DFT results

* the aqueous cleavage of the Si-H bond of Si(GeH3)(SiH3)(OH)-H (a cluster model of SiGe) by water, 3 further explicit waters, in pure water, direct path with no adduct: ωB97M-V/SMD//B3LYP-D4 (remark: this method missed its lab check) relative electronic energy of the pre-reactive complex (separated reactants set to zero) -34.9 kJ/mol, electronic energy of the transition state relative to the separated reactants (Si-O forms, Si-H breaks and 3 H transfers) 71.3 kJ/mol, electronic energy ΔE of the product complex referenced to the free reactants -83.2 kJ/mol
* aqueous cleavage of the Hf-O bond of Hf(OH)3-OY(OH)2(H2O) (a cluster model of doped or mixed HfO2) by water, 3 extra explicit H2O, pure water, hydrolysis reaction: ωB97M-V/SMD//B3LYP-D4 (remark: this method missed its lab check; includes the metal's uptake of water; the metal may hold too few waters; forms with a further bridge, which can be much lower, were left out) relative electronic energy of the pre-reactive complex (separated reactants set to zero) -165.2 kJ/mol, TS electronic energy relative to free reactants (Hf-O bond breaking) -113.0 kJ/mol, electronic energy ΔE of the product complex referenced to the free reactants -122.7 kJ/mol